DFT results

hydroxylated monoclinic HfO2(-111) slab carrying 2.3 bridging and 2.3 terminal OH groups per square nanometer, band of the O-H stretch of OH bonded to Hf (one mode per cell) at the reacting site before the step O-H* + RuCp2 → O-Ru(C5H5)* + CpH, lateral cell size 1.3 nm²; rev-vdW-DF2 (remark: such values missed their lab check in r2SCAN+rVV10); harmonic vibrational frequency: 3687 cm⁻¹
a-SiO2 (4.1 F/nm²), etch step (*O)3SiF + CHF3(g) → (*O)2SiF2 + *OCHF2 (CHF3 breaking the Si-O back bond), 1.45 nm² slab cell, reaction at the Si with starting bonds of 1.56 Å to F and 1.61, 1.62 and 1.64 Å to O, of which the 1.64 Å one is cleaved; HSE06-D3(BJ)//r²SCAN+rVV10 with a ωB97M-V cluster correction (remark: r2SCAN+rVV10 missed its lab check on barriers; a lower path may exist; one patch of a glass that a learned potential made; one site of one small amorphous model; the surface is metastable, as it has a lower form); E_act (adsorbed reactants → TS): 3.04 eV; TS energy relative to isolated reactants: 2.72 eV; ΔE‡_rev: 4.00 eV; overall E_a (max. rise from any state to a later state): 3.04 eV
reconstructed adsorbate-free β-Si3N4(0001), one impact of a neutral 25 eV N atom, perpendicular incidence, aimed at a spot 0.1 Å from the uppermost Si, trajectory missing an Si 0.6 Å below the top by 0.10 Å and an N at the top by 1.66 Å, substrate temperature 0 K, depths below the highest host atom, negative above it; r²SCAN molecular dynamics (remark: one trajectory, not a mean); instantaneous penetration depth of the projectile at 26.6 fs: -1.08 Å; instantaneous penetration depth of the projectile at 36.4 fs: -1.67 Å; instantaneous penetration depth of the projectile at 45.6 fs: -2.21 Å
CO-precovered Rh(111) (9.9 CO per nm²) with adsorbed RhCl3, simulation cell of 1.01 nm² in the surface plane; rev-vdW-DF2 (remark: this method missed its lab check on clean surfaces); adsorption energy E_ads (negative = bound): -1.94 eV